First-principles data

Calculations on MoSeTe [P-6m2, hexagonal] (P-6m2 chemical order, 7% hetero-pairs) with optB88-vdW (remark: doubtful: it includes the strain energy of another functional's geometry) yield an energy relative to the P-6m2 order with 0% unlike pairs of -0.444 meV/atom.
With rev-vdW-DF2, we obtain for GeSiC2 [Amm2] an energy relative to the P-6m2 order with 0% unlike pairs of -24.75 meV/atom.